Computed values

Si adatom on the Mo/Si-terminated (103) surface of C11b MoSi2, unreconstructed surface by RPBE + transition-state theory with r²SCAN vibrations (remark: the same calculation in r2SCAN missed its lab check on pure metals' adatoms; this ideal face wouldn't be stable in equilibrium) → base-10 logarithm of the defect diffusion coefficient (cm²/s) across [010] at 300 °C -9.2